First-principles data

formula & space group & case & method & result \\
\hline
monoclinic BeCd$_4$MgS$_2$Se$_4$ & Cm & - & DFT (r2SCAN) & atomic volume 25.1 A^3/atom \\
tetragonal GaHf$_2$Ti & P4/mmm & at the lattice parameters of TiNb$_2$Ga & DFT (r2SCAN) & calculated band gap 0.00 eV \\